| Compound | Symmetry | Case | Method | Electron affinity χ [eV] | measured |
|---|---|---|---|---|---|
| rock-salt AgCl | Fm-3m | (001) surface, 16.8 Å film | HSE06 hybrid DFT | 4.04 | AgCl (Fm-3m): electron affinity 3 eV |